DFT results

crystal, symmetry, theory, remark, electron effective mass [m₀]
NbTaScYO8, #3, GGA-PBE, doubtful, 2.59
KLiNb2O6, R3, GGA-PBEsol, -, 0.99
In2Ga4ScAlO12, P1, GGA-PBE, -, 0.28
AlInO3, #8, GGA-PBEsol, -, 0.26
KCsSe3, #36, GGA-PBE, -, 0.58
Bi2S2BrCl, Pmn21, PBE+D3, -, 0.44
Bi4Se4IBr3, #6, GGA-PBEsol, -, 0.28
TiZrHfSiO8, #44, LAK, -, 1.46